Simulation summary

Formula	Space group	Case	Theory	Remark	Result
MgZnO2	Pmc21	-	DFT-PBEsol	doubtful	mh* (harmonic average over directions) 0.936 mₑ
PdPtAs4	P-1	1 + 1 superlattice	DFT-PBEsol	-	mh* (harmonic average over directions) 0.758 mₑ; Hill shear modulus 47.89 GPa; aggregate Young's modulus Y (VRH) 123.3 GPa; maximum phonon frequency at Γ (simulation cell) 279.9 1/cm; Poisson's ratio (Voigt–Reuss–Hill average) 0.287; polycrystalline longitudinal sound velocity 4.330 km/s
Ge4S2TeSe	Pm	2 + 2 superlattice	DFT (LDA)	doubtful	mh* (harmonic average over directions) 0.079 mₑ
InGaP2	Pca21	2 + 2 superlattice	DFT-PBE	-	mh* (harmonic average over directions) 0.186 mₑ
ordered Al0.5Ga0.5As	P3m1	2 + 2 superlattice	PBE+D3	-	mh* (harmonic average over directions) 0.180 mₑ
BeBr2	Ibam	-	PBE+D3(BJ)	-	mh* (harmonic average over directions) 2.534 mₑ
AlIn2GaN4	Pm	2 + 2 superlattice	DFT-r2SCAN	-	mh* (harmonic average over directions) 0.351 mₑ
KLaHfTiO6	Pmm2	2 + 2 superlattice	optB88-vdW	doubtful	mh* (harmonic average over directions) 1.855 mₑ
Li2TaNbO6	R3	2 + 2 superlattice	GLLB-SC	doubtful	mh* (harmonic average over directions) 2.982 mₑ
Zn6SSe5	Cm	-	DFT-r2SCAN	-	mh* (harmonic average over directions) 0.393 mₑ
Zn4TeSSe2	P3m1	1 + 1 superlattice	r2SCAN+D3(BJ)	-	mh* (harmonic average over directions) 0.316 mₑ
Mg4S2TeSe	R3m	1 + 1 superlattice	PBEsol+D3	-	mh* (harmonic average over directions) 0.455 mₑ
wurtzite MgSe	-	-	BLYP+D3	-	mh* (harmonic average over directions) 0.585 mₑ
Mg3Zn3SSe5	Cm	1 + 1 superlattice	GLLB-SC	-	mh* (harmonic average over directions) 0.443 mₑ
SnPtS4	C2/m	-	rev-vdW-DF2	doubtful	mh* (harmonic average over directions) 0.509 mₑ
LaYAl2O6	R32	1 + 1 superlattice	DFT-r2SCAN	doubtful	mh* (harmonic average over directions) 1.010 mₑ